crystal & symmetry & system & functional & result \\
\hline
FIrS & R3m, #160 & I atom occupying a S lattice site (I$_\text{S}$), substitution level 1/16 & r2SCAN+D3(BJ) & calculated widest gap near the Fermi level 0.998 eV; calculated gap between filled and empty levels 0.000 eV \\
Mg5Pd & P31m & neutral Mg-on-Pd antisite, 72-atom cell & DFT (PBEsol) & density of states within about 0.4 eV of the Fermi level 0.368 states/eV per atom \\